Simulation summary

Crystal; Space group; Theory; Remark; Formation energy [eV per atom]
HfVN₂; I4₁/amd, tetragonal; r²SCAN+rVV10; not the ground state; -1.65